AgCuO2 in P21/c, #14, (010) slab, film thickness 4.9 Å by r2SCAN => surface formation energy 1.17 J/m2
Cu2Cr3SbSe8 in R-3m, #166, neutral interstitial O atom, 28-atom supercell, referenced to the pure elements by MS1 (remark: doubtful: it includes the strain energy of another functional's geometry) => E_f -0.13 eV
Fe4Pt5 in I4/mmm, (110) surface, 22.7 Å film by r2SCAN => work function 4.77 eV
ordered Al0.25In0.5Ga0.25P0.75Sb0.25 in Pm, #6 by vdW-DF3-opt1 => hole effective mass (harmonic mean over directions) 0.118 mₑ, E_mix (ref. In3GaP3Sb and Al3GaP3Sb, both Amm2) 5.555 meV/atom
WCo5Al4 in P4/mmm, #123, (110) slab, film thickness 5.9 Å by r2SCAN => surface formation energy 2.67 J/m2
La3LuCr4C2Si4 in Amm2, #38 by OFR2 => average DOS within approximately ±0.4 eV of the Fermi level 0.790 states/eV per atom
ZnS in P3m1, #156, S-site C (site 8 of 8), site fraction 1/24 by r2SCAN => length of lattice vector a 3.790 Å, unit cell dimension c 24.75 Å, average bond length at the dopant site (4 nearest neighbors) 2.049 Å, volume change per atom -1.696 %
ordered Ge0.5Si3Sn0.5C3 in Cm, #8, neutral C vacancy (site 4 of 6), 28-atom supercell, referenced to the pure elements by PET-OMat-S (machine-learned potential) => E_f 3.73 eV
HfSTe in P21/m, #11 by rev-vdW-DF2 => volume 27.1 Å3/atom
ZnMoF6 in R-3, #148, (11-20) slab, film thickness 7.8 Å by r²SCAN+rVV10 => total magnetic moment per atom 0.25 μ_B/atom
Ti3Nb2Al2 in R-3m, #166, (10-11) slab, film thickness 7.6 Å by HSE06 (remark: doubtful: it includes the strain energy of another functional's geometry) => surface formation energy 2.41 J/m2
SnGe2 in Cm, #8, Sn-site Sb (next to 1 Ge and 3 Sn), site fraction 1/12 by HSE06 => average DOS within approximately ±0.4 eV of the Fermi level 0.172 states/eV per atom